Calculated properties

r2SCAN+rVV10 run on Mo(110) (clean surface), reaction [C4H9O3P]H* + MoO2Cl2 → [C4H9O3P]MoO2Cl* + HCl at a full inhibitor layer of butylphosphonic acid (bound by BuPO3H2 → PC4H10O3* + ½ H2; 5.9 per nm²), less one molecule per cell,, in-plane cell area 1.54 nm² (remark: not checked against measurements; from a constrained structure, not a true saddle; the adsorbed precursor is ionized, so this holds only at about one per cell; the reference layer relaxed to a lower form) finished: surface reaction barrier starting from the adsorbed state = 2.13 eV
r2SCAN on r2SCAN+rVV10 geometries run on amorphous Si3N4 surface with 4.3 NH2 and 4.3 NH groups per nm², In atom (bonded to 3 C, and to N of the surface) of intact adsorbed InMe3, coverage = 0.86/nm2 (remark: one small patch, and a learned potential made the glass; the surface is metastable, as it has a lower form; at best metastable, as a reacted form is lower) finished: net Bader charge of the indium atom in the ground state = 1.27 e, QTAIM charge of In in the presence of the core hole, including the hole's charge = 1.62 e, increase in the adsorbate's Bader electron population with the core hole (an overestimate of the charge transfer) = 0.16
HSE06+D3(BJ)//r2SCAN+rVV10 run on a single Ta adatom on bare MgO(100), unreacted with the surface (remark: the same calculation in r2SCAN+rVV10 missed its lab check) finished: energy required to remove the adatom from the surface to vacuum as a free atom = 2.11 eV
HSE06 ΔSCF on r2SCAN+rVV10 geometries run on hydroxylated monoclinic HfO2(-111), with 2.3 terminal OH and 2.3 bridging OH per nm², Hf atom (in C13H17Hf; bonded to 11 C, and to O of the surface) of the adsorbed product of the step O-H* + Hf(MeCp)2Me(OMe) → O-Hf(MeCp)2Me* + MeOH, coverage 0.76 per nm² (remark: its lab check passed, but had no case like this; its calibration, in a metal, may not carry over; the product may have lower forms; less sure for a transition metal in a compound) finished: BE(Hf 4f7/2) relative to E_vac of the surface prior to adsorption (single-line experimental calibration) = 20.45 eV